Simulation summary

BiBeRuO5 (space group P-1)
functional: DFT-r2SCAN
stabilization energy of the best altermagnetic state over the best non-altermagnetic state: 0.0 meV per magnetic atom

Co<sub>2</sub>NiAl<sub>4</sub> (space group No. 139)
functional: DFT-r2SCAN
stabilization energy of the best altermagnetic state over the best non-altermagnetic state: -4.5 meV per magnetic atom

FeTiO<sub>3</sub>F (space group No. 7)
functional: r2SCAN+U
stabilization energy of the best altermagnetic state over the best non-altermagnetic state: -0.9 meV per magnetic atom

Cr<sub>2</sub>Ge<sub>3</sub>O<sub>9</sub> (space group No. 15)
functional: DFT-r2SCAN
stabilization energy of the best altermagnetic state over the best non-altermagnetic state: -2.0 meV per magnetic atom

Cu<sub>4</sub>BeO<sub>5</sub> (space group No. 119)
functional: r2SCAN+U
stabilization energy of the best altermagnetic state over the best non-altermagnetic state: -1.9 meV per magnetic atom

Mo<sub>3</sub>Co<sub>2</sub>C (space group No. 213)
functional: DFT-r2SCAN
stabilization energy of the best altermagnetic state over the best non-altermagnetic state: -17.0 meV per magnetic atom

Cu2O(SeO3) (space group Cc)
functional: r2SCAN+U
stabilization energy of the best altermagnetic state over the best non-altermagnetic state: 0.0 meV per magnetic atom

MoPO4·H2O (space group C2/c)
functional: DFT-r2SCAN
stabilization energy of the best altermagnetic state over the best non-altermagnetic state: -1.2 meV per magnetic atom

Y<sub>2</sub>Ru<sub>2</sub>O<sub>7</sub> (yttrium ruthenate) (space group No. 227)
functional: DFT-r2SCAN
stabilization energy of the best altermagnetic state over the best non-altermagnetic state: 0.0 meV per magnetic atom

V3O4 (space group I41md)
functional: r2SCAN+U
stabilization energy of the best altermagnetic state over the best non-altermagnetic state: 3.0 meV per magnetic atom

Mn4Ni3Cu8Al (space group P4/mmm)
functional: DFT-r2SCAN
stabilization energy of the best altermagnetic state over the best non-altermagnetic state: -27.9 meV per magnetic atom

GeMoO<sub>4</sub> (space group No. 109)
functional: r2SCAN+U
stabilization energy of the best altermagnetic state over the best non-altermagnetic state: -61.0 meV per magnetic atom

Mn<sub>2</sub>Fe<sub>8</sub>O<sub>5</sub>(PO<sub>4</sub>)<sub>5</sub> (space group No. 15)
functional: r2SCAN+U
stabilization energy of the best altermagnetic state over the best non-altermagnetic state: 1.0 meV per magnetic atom
average AM spin splitting: 0.124 eV
largest altermagnetic splitting between spin-up and spin-down bands: 0.45 eV

Cu<sub>2</sub>SiO<sub>4</sub> (space group No. 141)
functional: r2SCAN+U
stabilization energy of the best altermagnetic state over the best non-altermagnetic state: -9.0 meV per magnetic atom

BaMn2O4 (space group I41/a)
functional: DFT-r2SCAN
stabilization energy of the best altermagnetic state over the best non-altermagnetic state: -3.7 meV per magnetic atom

SnV3O9 (space group Cc)
functional: r2SCAN+U
stabilization energy of the best altermagnetic state over the best non-altermagnetic state: -3.2 meV per magnetic atom

V<sub>2</sub>NiSbPo (space group No. 187)
functional: DFT-r2SCAN
stabilization energy of the best altermagnetic state over the best non-altermagnetic state: 0.0 meV per magnetic atom

SrGaRuO<sub>5</sub> (space group No. 15)
functional: DFT-r2SCAN
stabilization energy of the best altermagnetic state over the best non-altermagnetic state: -17.3 meV per magnetic atom

Fe2SiO4 (space group Fddd)
functional: DFT-r2SCAN
stabilization energy of the best altermagnetic state over the best non-altermagnetic state: -12.6 meV per magnetic atom

TiV<sub>2</sub>O<sub>4</sub> (space group No. 186)
functional: r2SCAN+U
stabilization energy of the best altermagnetic state over the best non-altermagnetic state: -0.9 meV per magnetic atom

Ce<sub>2</sub>CoSe<sub>4</sub> (space group No. 7)
functional: DFT-r2SCAN
stabilization energy of the best altermagnetic state over the best non-altermagnetic state: -1.2 meV per magnetic atom

CuO (space group P42/mmc)
functional: r2SCAN+U
stabilization energy of the best altermagnetic state over the best non-altermagnetic state: -5.2 meV per magnetic atom

FePtGa (space group No. 194)
functional: DFT-r2SCAN
stabilization energy of the best altermagnetic state over the best non-altermagnetic state: -311.7 meV per magnetic atom

Mg<sub>3</sub>Ti<sub>3</sub>O<sub>8</sub> (space group No. 12)
functional: r2SCAN+U
stabilization energy of the best altermagnetic state over the best non-altermagnetic state: -16.0 meV per magnetic atom